First-principles data

| Formula | Symmetry | Case | Method | Remark | Result |
|---|---|---|---|---|---|
| HfZr2NbO8 | P-4m2, #115 | biaxial ε∥ = +1.5%, (110) plane | PET-OMat-S (machine-learned potential) | - | strain energy 5.201 meV/atom; average of the two in-plane principal stresses (tension taken as positive) 4.763 GPa |
| SnGeO2 | P4/nmm | +3% biaxial strain in the (001) plane, other dimensions held | LDA | - | strain energy 18.64 meV/atom; average of the two in-plane principal stresses (tension taken as positive) 6.199 GPa |
| PbSn4S5 | I4/mmm, #139 | biaxial ε∥ = +0.8%, (001) plane | MACE-MPA-0 (machine-learned potential) | - | strain energy 1.297 meV/atom; average of the two in-plane principal stresses (tension taken as positive) 1.003 GPa |
| alpha-tungsten diphosphide | - | biaxially strained by -1.5% in the (001) plane, cell otherwise fixed | PET-OMat-S (machine-learned potential) | - | strain energy 7.959 meV/atom; average of the two in-plane principal stresses (tension taken as positive) -5.936 GPa |
| CuPt-ordered In2PAs | - | under uniaxial strain of +1% in the [0001] direction, other dimensions fixed | GGA-PBEsol | - | strain energy 0.893 meV/atom; σ (uniaxial, tension positive) 1.100 GPa |
| monoclinic NaOH | P21/m | -2% biaxial strain in the (001) plane | r²SCAN | - | strain energy 3.088 meV/atom; average of the two in-plane principal stresses (tension taken as positive) -2.486 GPa |
| AgAl | P-6m2, #187 | +1.6% [0001] uniaxial strain | GGA-PBE | doubtful | strain energy 1.869 meV/atom |
| Ga2AlAs3 | Cm, #8 | -0.5% [100] uniaxial strain | MACE-MPA-0 (machine-learned potential) | - | strain energy 0.176 meV/atom; σ (uniaxial, tension positive) -0.473 GPa |
| marcasite iron ditelluride | - | -2% [010] uniaxial strain | GGA-PBE | - | strain energy 5.877 meV/atom; σ (uniaxial, tension positive) -4.471 GPa |
| ScAlGa6O12 | P1, #1 | biaxial ε∥ = -0.75%, (001) plane | GGA-PBE | - | strain energy 0.924 meV/atom; average of the two in-plane principal stresses (tension taken as positive) -1.787 GPa |
| MnGeS2 | C2/m, #12 | biaxial ε∥ = -1%, (001) plane | MACE-MPA-0 (machine-learned potential) | - | strain energy 0.823 meV/atom; average of the two in-plane principal stresses (tension taken as positive) -0.701 GPa |
| wurtzite aluminium nitride | P6_3mc, #186 | sheared by +3.6% between the [0001] and [11-20] axes | MEAM (force field) | - | strain energy 2.881 meV/atom; shear stress component 2.431 GPa |
| hafnium zirconate | - | nanosheet, +2% in-plane uniaxial strain perpendicular to the shortest lattice vector, other dimensions fixed | PET-MAD-S 1.6 (machine-learned potential) | - | strain energy 6.214 meV/atom; σ2D (uniaxial, tensile positive) 3.205 N/m |
| Pb5SSe4 | Immm, #71 | under uniaxial strain of +3.6% in the [001] direction, other dimensions fixed | GFN1-xTB (tight binding) | - | strain energy 16.27 meV/atom; σ (uniaxial, tension positive) 5.576 GPa |
| InAuS3 | C2/c, #15 | biaxial ε∥ = +2.4%, (100) plane | PET-OMAD-S (machine-learned potential) | - | strain energy 4.115 meV/atom; average of the two in-plane principal stresses (tension taken as positive) 1.251 GPa |
| Si2GeSn | P3m1, #156 | biaxially strained by +2.4% in the (10-10) plane, cell otherwise fixed | GFN1-xTB (tight binding) | - | strain energy 13.31 meV/atom; average of the two in-plane principal stresses (tension taken as positive) 3.293 GPa |
| PbSn4SeTe4 | I4/mmm, #139 | biaxial ε∥ = +2%, (001) plane | GGA-PBEsol | - | strain energy 9.542 meV/atom; average of the two in-plane principal stresses (tension taken as positive) 2.391 GPa |
| PtNiAl2 | P2_1, #4 | biaxial ε∥ = -0.8%, (010) plane | GGA-PBE | - | strain energy 1.649 meV/atom; average of the two in-plane principal stresses (tension taken as positive) -2.455 GPa |
| rhombohedral KNbO3 | R3m | -2% uniaxial strain along [11-20] | CHGNet 0.3.0 (machine-learned potential) | - | strain energy 1.578 meV/atom; σ (uniaxial, tension positive) -0.899 GPa |
| In2Ga2SbP3 | Cmm2, #35 | sheared by +3.6% between the [100] and [010] axes | MACE-MPA-0+D3(BJ) (machine-learned potential) | - | strain energy 1.963 meV/atom; shear stress component 0.698 GPa |
| beta-manganese(IV) oxide | P4_2/mnm, #136 | biaxially strained by +2.4% in the (001) plane, cell otherwise fixed | MACE-MPA-0 (machine-learned potential) | - | strain energy 9.881 meV/atom; average of the two in-plane principal stresses (tension taken as positive) 6.225 GPa |
| AgInCl4 | C2/m | -0.75% biaxial strain in the (100) plane | PBE+D3(BJ) | - | strain energy 0.643 meV/atom; average of the two in-plane principal stresses (tension taken as positive) -0.453 GPa |
| BST 50/50 | R3m, #160 | biaxial ε∥ = -1%, (0001) plane | rigid-ion Morse (force field) | doubtful | strain energy 2.992 meV/atom; average of the two in-plane principal stresses (tension taken as positive) -3.936 GPa |
| PbHg2ZnTe4 | Pmm2, #25 | biaxially strained by +1% in the (001) plane, cell otherwise fixed | GGA-PBE | - | strain energy 1.536 meV/atom; average of the two in-plane principal stresses (tension taken as positive) 0.631 GPa |
| Zn2As3I | C2/c | +0.75% uniaxial strain along [010] | GGA-PBE | - | strain energy 0.220 meV/atom; σ (uniaxial, tension positive) 0.451 GPa |
| GaAlAs2 | Cm, #8 | +0.8% [100] uniaxial strain | GFN1-xTB (tight binding) | - | strain energy 0.410 meV/atom; σ (uniaxial, tension positive) 0.713 GPa |
| Ge3Si3N8 | P3, #143 | biaxially strained by +3% in the (11-20) plane, cell otherwise fixed | PET-OMAD-S (machine-learned potential) | - | strain energy 28.84 meV/atom; average of the two in-plane principal stresses (tension taken as positive) 12.72 GPa |
| Co2Ag2Al3 | Cm, #8 | +1% [001] uniaxial strain | EAM (force field) | doubtful: it relaxed to a cell whose proportions differ from the given one's by over 8% | strain energy 0.748 meV/atom; σ (uniaxial, tension positive) 1.534 GPa |
| Ti4Al2CN | P-3m1 | -1% uniaxial strain along [1-100] | PET-OMAD-S (machine-learned potential) | - | strain energy 0.961 meV/atom; σ (uniaxial, tension positive) -2.344 GPa |
| BaTeSe | Fmmm | +1% biaxial strain in the (010) plane | GGA-PBEsol | - | strain energy 1.595 meV/atom; average of the two in-plane principal stresses (tension taken as positive) 0.886 GPa |
| MgZnO2 | P3m1, #156 | -1.6% [11-20] uniaxial strain | GGA-PBE | - | strain energy 1.284 meV/atom; σ (uniaxial, tension positive) -2.003 GPa |
| BiSn | Fm-3m, #225 | under uniaxial strain of +2% in the [110] direction, other dimensions fixed | RPBE | - | strain energy 2.558 meV/atom; σ (uniaxial, tension positive) 1.195 GPa |